With hybrid DFT (HSE06), we obtain for Ag on Mg's site in MgO [Fm-3m] (charge 0, spin 1/2, about D4h symmetry, nucleus: Mg with 6 O at 2.08 to 2.10 Å, 4.22 Å from the atom with the most spin, mean of 2 alike) a CQ(²⁵Mg) of 0.74 MHz, a Voronoi spin population of the atom of 0.008 electrons, a l = 0 projected spin population in the atom's PAW sphere of 0.001 electrons, a spin-up minus spin-down p occupation in the atom's PAW sphere of 0.002 electrons and a d-orbital spin population in the atom's PAW sphere of 0.001 electrons.

Calculations on F on O's site next to Mg on Hf's site in HfO2 [Pca21] (charge 0, spin 1/2, on the O site with 3 Hf at a mean 2.10 Å, about C1 symmetry, nucleus: Mg with 6 O at 2.08 to 2.30 Å and 1 F at 2.33 Å, part of the defect, 2.1 Å from the atom with the most spin) with DD-PBE0 on HSE06 geometries (remark: this charge is never the stable one; the electron may be partly the host's own) yield a CQ(²⁵Mg) of 8.80 MHz and a Voronoi spin population of the atom of -0.005 electrons.

With DD-PBE0 on HSE06 geometries, we obtain for Mg on Al's site next to Y on Al's site in wurtzite AlN [P63mc] (charge +1, spin 1, about C1 symmetry, nucleus: Mg with 4 N at 1.96 to 2.11 Å, part of the defect, 2.1 Å from the atom with the most spin) a CQ(²⁵Mg) of -16.5 MHz and a Voronoi spin population of the atom of 0.034 electrons.

With hybrid DFT (HSE06), we obtain for a complex of magnesium replacing silicon and phosphorus replacing carbon in 4H-SiC (4H polytype, charge 0, spin 1/2, on the quasi-cubic site of C and the quasi-cubic site of Si, about Cs symmetry, nucleus: Mg with 4 C at 2.03 to 2.53 Å and 1 P at 2.34 Å, part of the defect, 2.13 Å from the atom with the most spin) a CQ(²⁵Mg) of -16.9 MHz, an EFG asymmetry parameter η of 0.53, a Voronoi spin population of the atom of 0.051 electrons, a l = 0 projected spin population in the atom's PAW sphere of -0.001 electrons, a spin-up minus spin-down p occupation in the atom's PAW sphere of 0.016 electrons and a d-orbital spin population in the atom's PAW sphere of 0.007 electrons.